First-principles data

Task: estimate the PET-MAD-S 1.6 (machine-learned potential) result for Ra substituting for Ba in Ba2Nb5O9 (space group P4/mmm) (1 in 4).
Answer: substitution energy 0.32 eV

Q: What does DFT-PBEsol give for iron-site copper (Cu_Fe) (site 2 of 5) in Fe7CoB4 (space group No. 38) (substituted fraction x = 1/21)?
A: The substitution energy is 1.11 eV.

Task: estimate the DFT-r2SCAN result for palladium-site cadmium (Cd_Pd) in Y3Pd2Sn3 (space group No. 157) (substituted fraction x = 1/6).
Answer: substitution energy 1.49 eV

Q: What does MS1 give for titanium-site tin (Sn_Ti) in ZrTiTe4 (space group No. 10) (substituted fraction x = 1/4) (remark: doubtful: it includes the strain energy of another functional's geometry)?
A: The substitution energy is 2.24 eV.

Q: What does DFT-r2SCAN give for nickel-site copper (Cu_Ni) (next to 8 Ni and 4 V) in V4Ni5 (space group No. 139) (substituted fraction x = 1/15)?
A: The substitution energy is 0.44 eV.

Task: estimate the r²SCAN+rVV10 result for Sc substituting for In in Ti3InS6 (space group R-3) (1 in 4).
Answer: substitution energy -3.60 eV

Q: What does DFT-PBEsol give for nitrogen-site oxygen (O_N) in NbO-type WN (substituted fraction x = 1/12)?
A: The substitution energy is -2.01 eV.

Task: estimate the DFT-r2SCAN result for tin-site niobium (Nb_Sn) in La2Sn2O7 (space group No. 227) (substituted fraction x = 1/8).
Answer: substitution energy -2.46 eV